First-principles data

compound	symmetry	theory	remark	MoCo₃–MoRh₃ mixing energy (P63/mmc endmembers as reference) [meV atom⁻¹]
Rh₅CoMo₂	Amm2, no. 38	r2SCAN	doubtful: it includes the strain energy of another functional's geometry	0.119